Calculated properties

According to r2SCAN+rVV10, bis(N,N'-diisopropylacetamidinato)manganese adsorbed on bare Cu(111) (intact molecule, surface coverage 0.67 nm^-2) (remark: partly dissociated, with a bond stretched by over 18%) has a net Bader charge of the adsorbate of -0.01 e, an adsorbate-induced work-function shift, Δφ of -1.53 eV and an absolute value of the Hirshfeld magnetic moment on the adsorbate of 4.69 μB.
At the r2SCAN+rVV10 level, Mo(C6H6)2 on an a-SiO2 slab with surface densities of 2.1 trimethylsiloxy and 2.1 OH per nm² (intact molecule, surface coverage 0.69 nm^-2) (remark: one small patch, and a learned potential made the glass; the surface is metastable, as it has a lower form) shows a net Bader charge of the adsorbate of 0.06 e and a ΔE_vac on adsorption of -0.48 eV.
At the r2SCAN+rVV10 level, SiH2(NHtBu)2 adsorbed on Si0.5Ge0.5(100)-(2×1), with one Cl on each dimer atom (coverage 0.41 per nm², intact) (remark: one random arrangement of the alloy) shows a net Bader charge of the adsorbate of 0.01 e and a ΔE_vac on adsorption of 0.00 eV.
At the rev-vdW-DF2 level, SiH4 adsorbed on Mo(110) precovered with 3.6 Br per nm² (1.12 nm² cell) (remark: an adsorbed state may be short-lived; it may split as it lands) shows a net Bader charge of the adsorbate of -0.64 e, a ΔWF on adsorption of 0.00 eV and an upper end of the adsorbate's harmonic vibrational spectrum of 2143 cm⁻¹.
At the rev-vdW-DF2 level, CH3CH2CH2CH_ads on iridium (211) shows a net Bader charge of the adsorbate of -0.16 e, an adsorption-induced work function shift Δφ for a surface area of 1.09 nm² per adsorbate of -0.36 eV and an upper end of the adsorbate's harmonic vibrational spectrum of 3006 cm⁻¹.
At the r2SCAN+rVV10 level, SiMe3(OEt) adsorbed on amorphous HfO2 with 6.7 OH per nm² (coverage 0.84 per nm², intact) (remark: one small patch, and a learned potential made the glass) shows a net Bader charge of the adsorbate of 0.00 e and a ΔE_vac on adsorption of -0.38 eV.
At the rev-vdW-DF2 level, cyclo[C(CH(CH3)2)CH2CH2CH(CH3)CH2CH2] adsorbed on Ru(10-15) shows a net Bader charge of the adsorbate of -0.12 e, an adsorption-induced work function shift Δφ for a surface area of 1.69 nm² per adsorbate of -0.66 eV and an upper end of the adsorbate's harmonic vibrational spectrum of 3005 cm⁻¹.
At the rev-vdW-DF2 level, adsorbed C2H5 on the Mo–Si-terminated t-MoSi2(110) surface (t = tetragonal) shows a net Bader charge of the adsorbate of -0.63 e, an adsorption-induced work function shift Δφ for a surface area of 1.25 nm² per adsorbate of -0.26 eV and an upper end of the adsorbate's harmonic vibrational spectrum of 3008 cm⁻¹.
According to r2SCAN+rVV10, H2S on fluorinated α-Al2O3(1-102) (8.2 terminal and 8.2 bridging F per nm²) (intact molecule, surface coverage 0.82 nm^-2) (remark: the surface is metastable, as it has a lower form; a bond of the surface opens) has a net Bader charge of the adsorbate of 0.11 e and a ΔE_vac on adsorption of -1.39 eV.
According to r2SCAN+rVV10, (CH3)2NH adsorbed on the clean W(110) surface (intact molecule, surface coverage 0.88 nm^-2) has a net Bader charge of the adsorbate of 0.02 e and an adsorbate-induced work-function shift, Δφ of -0.98 eV.
According to rev-vdW-DF2, SiH2Cl adsorbed on Si-terminated CoSi2(111) precovered with 5.4 SiCl per nm² (1.12 nm² cell) has a net Bader charge of the adsorbate of -0.04 e, a ΔWF on adsorption of 0.13 eV and an upper end of the adsorbate's harmonic vibrational spectrum of 2126 cm⁻¹.
At the r2SCAN+rVV10 level, aniline adsorbed on bare hexagonal La2O3(0001) (intact molecule, surface coverage 0.83 nm^-2) shows a net Bader charge of the adsorbate of 0.01 e and a ΔE_vac on adsorption of -0.12 eV.
At the rev-vdW-DF2 level, CH2CHC adsorbed on Sc/Si-terminated ScSi(010) (axes c < a < b) shows a net Bader charge of the adsorbate of -1.97 e, an adsorption-induced work function shift Δφ for a surface area of 1.16 nm² per adsorbate of 0.25 eV and an upper end of the adsorbate's harmonic vibrational spectrum of 3116 cm⁻¹.
At the rev-vdW-DF2 level, adsorbed MoNF5 on β-phase Mo2N(001) with a mixed Mo–N termination shows a net Bader charge of the adsorbate of -2.60 e, an adsorption-induced work function shift Δφ for a surface area of 1.08 nm² per adsorbate of 1.28 eV and an upper end of the adsorbate's harmonic vibrational spectrum of 633 cm⁻¹.
According to r2SCAN+rVV10, SiMe3(NMe2) adsorbed on bare RuO2(110) (intact molecule, surface coverage 0.85 nm^-2) (remark: the slab's magnetism is unchecked; the slab's magnetism is probably much exaggerated; at best metastable, as a reacted form is lower in r2SCAN+rVV10) has a net Bader charge of the adsorbate of 0.27 e, an adsorbate-induced work-function shift, Δφ of -1.14 eV and an absolute value of the Hirshfeld magnetic moment on the adsorbate of 0.00 μB.
At the rev-vdW-DF2 level, Rh(PF3)3 adsorbed on Rh(111) (remark: a bond is so stretched that an adsorbate may be little more than its pieces; some starts fell apart, so it may be short-lived) shows a net Bader charge of the adsorbate of -0.05 e, an adsorption-induced work function shift Δφ for a surface area of 1.57 nm² per adsorbate of 0.27 eV and an upper end of the adsorbate's harmonic vibrational spectrum of 835 cm⁻¹.
At the r2SCAN+rVV10 level, HfCp(NMe2)3 adsorbed on bare anatase TiO2(101) (intact molecule, surface coverage 0.52 nm^-2) (remark: the gap nearly closes, so it's sensitive to the cell and method) shows a net Bader charge of the adsorbate of 0.25 e and a ΔE_vac on adsorption of -0.57 eV.
At the rev-vdW-DF2 level, SiCl/t-WSi2(112) (Si-terminated) shows a net Bader charge of the adsorbate of -0.08 e, an adsorption-induced work function shift Δφ for a surface area of 1.24 nm² per adsorbate of 0.09 eV and an upper end of the adsorbate's harmonic vibrational spectrum of 557 cm⁻¹.
At the r2SCAN+rVV10 level, RuCp2 adsorbed on bare NiAl(110) (intact molecule, surface coverage 1.08 nm^-2) shows a net Bader charge of the adsorbate of -0.04 e and an adsorbate-induced work-function shift, Δφ of -0.56 eV.
At the rev-vdW-DF2 level, star-C4 adsorbed on Si-terminated C54-TiSi2(111) (star-C4: three bare carbon atoms around a fourth) shows a net Bader charge of the adsorbate of -4.29 e, an adsorption-induced work function shift Δφ for a surface area of 1.36 nm² per adsorbate of -0.06 eV and an upper end of the adsorbate's harmonic vibrational spectrum of 1275 cm⁻¹.
At the r2SCAN+rVV10 level, hexafluorobutadiene adsorbed on a free monolayer of h-BN (coverage 0.74 per nm², intact) shows a net Bader charge of the adsorbate of -0.03 e and a ΔE_vac on adsorption of -0.04 eV.
At the r2SCAN+rVV10 level, N/a-InGaZnO4 (bare surface) (coverage of 0.86 × 10¹⁴ cm⁻²) (remark: one small patch, and a learned potential made the glass; a bond of the surface opens) shows a net Bader charge of the adsorbate of -0.41 e, a ΔE_vac on adsorption of -0.08 eV and an absolute value of the Hirshfeld magnetic moment on the adsorbate of 0.66 μB.
According to rev-vdW-DF2, Rh(CH2CHCH2)2 on the Al/Rh-terminated (110) surface of RhAl has a net Bader charge of the adsorbate of -1.26 e, an adsorption-induced work function shift Δφ for a surface area of 1.01 nm² per adsorbate of -0.93 eV and an upper end of the adsorbate's harmonic vibrational spectrum of 3099 cm⁻¹.
According to rev-vdW-DF2, CH3N(C)CH2CH adsorbed on Al/Co-terminated CoAl(110) (remark: the program warned about an electronic state) has a net Bader charge of the adsorbate of -1.27 e, an adsorption-induced work function shift Δφ for a surface area of 0.91 nm² per adsorbate of -1.32 eV and an upper end of the adsorbate's harmonic vibrational spectrum of 3045 cm⁻¹.
According to r2SCAN+rVV10, C2H5OH(ads) on clean Ti(0001) (intact molecule, surface coverage 0.84 nm^-2) (remark: the slab's magnetism is unchecked; the slab's magnetism is probably much exaggerated; at best metastable, as a reacted form is lower in r2SCAN+rVV10; some Bader basins are ill defined) has a net Bader charge of the adsorbate of -0.13 e.
According to r2SCAN+rVV10, NEt3 adsorbed on diamond(100)-(2×1), with one H on each dimer atom (intact molecule, surface coverage 0.99 nm^-2) has a net Bader charge of the adsorbate of 0.00 e and a ΔE_vac on adsorption of 0.11 eV.
At the r2SCAN+rVV10 level, EtNH2 adsorbed on bare Co(0001) (intact molecule, surface coverage 1.19 nm^-2) shows a net Bader charge of the adsorbate of 0.09 e, an adsorbate-induced work-function shift, Δφ of -1.29 eV and an absolute value of the Hirshfeld magnetic moment on the adsorbate of 0.04 μB.
At the rev-vdW-DF2 level, atomic Si adsorbed on Ni/Si-terminated NiSi(010) (axes b < a < c) shows a net Bader charge of the adsorbate of 0.29 e, an adsorption-induced work function shift Δφ for a surface area of 1.16 nm² per adsorbate of -0.08 eV and an upper end of the adsorbate's harmonic vibrational spectrum of 293 cm⁻¹.
At the rev-vdW-DF2 level, AlBrCl3 on the Al/Sc-terminated (111) surface of Al3Sc shows a net Bader charge of the adsorbate of -0.83 e, an adsorption-induced work function shift Δφ for a surface area of 1.16 nm² per adsorbate of 0.83 eV and an upper end of the adsorbate's harmonic vibrational spectrum of 557 cm⁻¹.
At the rev-vdW-DF2 level, RuF4* on Al-terminated RuAl(100) precovered by CH3* at 5.6 nm⁻² (surface cell area 1.07 nm²) (remark: the layer rearranges into a higher form than its reference, and a lower one may exist) shows a net Bader charge of the adsorbate of -2.72 e, a ΔWF on adsorption of 0.43 eV and an upper end of the adsorbate's harmonic vibrational spectrum of 472 cm⁻¹.
At the r2SCAN+rVV10 level, SiH4 on Si(100)-(2×1) with each dimer atom capped by a single Br (intact molecule, surface coverage 0.85 nm^-2) shows a net Bader charge of the adsorbate of 0.01 e and a ΔE_vac on adsorption of -0.01 eV.
According to rev-vdW-DF2, N(CH3)2 adsorbed on Si-terminated ZrSi2(021) (axes c < a < b) has a net Bader charge of the adsorbate of -0.77 e, an adsorption-induced work function shift Δφ for a surface area of 0.92 nm² per adsorbate of -0.69 eV and an upper end of the adsorbate's harmonic vibrational spectrum of 2999 cm⁻¹.